First-principles data

| compound | symmetry | system | theory | remark | result | expt. |
|---|---|---|---|---|---|---|
| Ga2ZnY3 | I4/mmm | I4/mmm-ordered, unlike-pair fraction 67% | PET-MAD-S 1.6 (machine-learned potential) | - | transverse wave speed cT in a polycrystalline solid 2.303 km s⁻¹; elastic Debye temperature θD 270.3 K | - |
| RuYPO | P4/nmm | - | MS-B86bl | - | average DOS within approximately ±0.2 eV of the Fermi level 0.295 states/eV per atom | - |
| Ni2In-type FeMnGe | P63/mmc | +2% strain applied along the [1-100] axis | DFT (r2SCAN) | - | a-axis lattice constant 4.222 Å; cell parameter along the c axis 5.219 Å; crystallographic density Dx 7.745 g/cc; average distance from each atom to its closest neighbor 2.444 Å; maximum distance from Mn to its first-shell neighbors 2.936 Å; mean ε_trans -1.855 % | unstrained FeMnGe (MnGeNi type, hexagonal, P63/mmc): a = 4.104, c = 5.223 Å |
| AlRu4Nb3 | R-3m | - | PET-MAD-S 1.6 (machine-learned potential) | - | ΔEf -0.48 eV/atom | - |
| Sc3BP4 | R3m | - | DFT (r2SCAN) | - | crystallographic density Dx 2.542 g/cc; average distance from each atom to its closest neighbor 2.341 Å; a-axis lattice constant 3.831 Å; cell parameter along the c axis 41.57 Å; average of the 4 shortest interatomic distances from the Sc site 2.521 Å | - |
| Cr2Ru3Ga | P4/mmm | - | SevenNet-0 (machine-learned potential) | - | bulk modulus B 245 GPa | - |
| TaCo2Si2 | I4/mmm | ε_biax = -2.4% in the (100) plane | DFT (r2SCAN) | - | volume 12.1 Å³ per atom | - |
| NiCoTa | Cmcm | - | EAM (force field) | doubtful: it relaxed to a cell whose proportions differ from the given one's by over 8% | volume 13.1 Å³ per atom | - |